reaction Al(EtCp)I2* → AlI2* + (EtCp)* on Al/Ir-terminated IrAl(110) by harmonic transition-state theory on RPBE//rev-vdW-DF2 (remark: an adsorbate's ring lies on the surface, and has nearly left its metal; further bonds break past the saddle) => log10(kf/s⁻¹) at 200 °C 6.1, log10(kf/s⁻¹) at 300 °C 7.4, log10(kf/s⁻¹) at 400 °C 8.3
hydroxylated α-cristobalite SiO₂(101) (single silanols, 4.9 OH/nm²), reaction O-TaCl3(OH)* + H2O → O-TaCl2(OH)2* + HCl (co-reactant's ligand exchange; following O-H* + TaCl5 → O-TaCl4* + HCl and then O-TaCl4* + H2O → O-TaCl3(OH)* + HCl; the grafted Ta is bonded to one O and one OH of the surface), slab area 1.63 nm² per cell by r²SCAN+rVV10 => zero-point energy correction to the reaction energy (separated reactants to separated products) -0.05 eV
Au_6/TiO₂(110) (rutile, clean surface), most stable cluster geometry obtained, surface reaction not included by GGA-PBEsol (remark: the same calculation in r2SCAN+rVV10 missed its lab check; depends on the slab's thickness) => Eb/n relative to isolated adatoms (positive = attractive) 1.65 eV, adatom detachment energy (one atom, final state an isolated adatom) 1.72 eV, ΔE per atom relative to bulk metal 1.26 eV, binding energy per atom relative to free atoms (positive = bound) 2.47 eV, fragmentation energy into adsorbed clusters of 4 and 2 atoms 0.91 eV, fragmentation energy into adsorbed clusters of 3 and 3 atoms 1.31 eV
m-ZrO₂, complex formed by substitutional Si on the Zr site and substitutional Ca on the Zr site, charge -1, spin 1/2, about C1 symmetry, nucleus: O with 1 Si at 1.69 Å, 1 Zr at 2.16 Å and 1 Ca at 2.61 Å, 2.13 Å from the atom with the most spin by HSE (remark: this charge is never the stable one) => ¹⁷O hyperfine coupling (Axx + Ayy + Azz)/3 -73.0 MHz, ¹⁷O anisotropic hfi parameter (A∥ − a)/2 -52.5 MHz, ¹⁷O quadrupole coupling constant 5.87 MHz, η 0.22, ∫(ρ↑ − ρ↓) dV over the atom's Voronoi cell 0.313 electrons, s contribution to the site's PAW-sphere spin magnetisation 0.011 electrons
amorphous In-Zn oxide (In:Zn = 2:1), In atom (bonded to 6 O; 3.46 Å from the defect) at an O vacancy holding one H (charge +1; as H on metal; the missing O was bonded to 3 In and 1 Zn; nearest metals Zn at 2.0 Å, In at 2.1 Å, In at 2.2 Å, In at 2.8 Å and In at 3.5 Å) by r²SCAN (remark: not checked against measurements; a learned potential made the glass; without the cell's charged background, about 0.2 eV higher per unit of positive charge; with the core hole its sign may differ) => In 1s binding energy shift in the initial-state approximation, relative to the In mean in the pristine film 0.12 eV, In 1s binding energy shift in the initial-state approximation, relative to the same atom without the defect 0.03 eV
aqueous Si–N hydrolysis of the SiF₃-NHSiH₃ cluster model of SiN_x with water as the attacking species, model with 2 extra explicit waters, reacting associatively in pure water by DLPNO-CCSD(T)/CBS//B3LYP-D4 plus ωB97M-V/SMD solvation (remark: this method missed its lab check) => complexation free energy at 25 °C (reactant complex minus separated reactants) 24.6 kJ mol⁻¹, ΔG_TS1 relative to the sum of the isolated reactants (Si–O bond making, T = 25 °C) 28.3 kJ mol⁻¹, free energy of intermediate 1 (adduct) at 25 °C with respect to the separated reactants 16.5 kJ mol⁻¹, Gibbs energy at 25 °C of the second transition state, where the silicon–oxygen bond forms, referenced to infinitely separated reactants 53.0 kJ mol⁻¹, G_rel of intermediate 2 (adduct, 25 °C, reference: reactants at infinite separation) 53.7 kJ mol⁻¹, free energy of the third transition state (Si-O bond breaking with hydrogen transfer) with respect to the isolated reactants at 25 °C 52.4 kJ mol⁻¹
cubic Y2O3 (space group Ia-3), Zr on Y's site next to Zr on Y's site, in its lowest form at each charge by r²SCAN (remark: not checked against measurements) => lowest principal elastic dipole moment at charge 0 (positive sign: defect expands the lattice) -12.5 eV, median of the three elastic dipole tensor eigenvalues for the defect with charge 0 (positive when the crystal tends to expand) -7.7 eV, highest principal component of the elastic dipole tensor, P_max (charge state 0, positive for expansion of the host) -6.1 eV
amorphous In-Zn oxide (In:Zn = 1:5), O atom (bonded to 1 In and 3 Zn at 1.96 to 2.25 Å), defect-free, quenched sample 3 by LAK on r²SCAN geometries (remark: such values missed their lab check; a learned potential made the glass) => ¹⁷O C_Q 2.10 MHz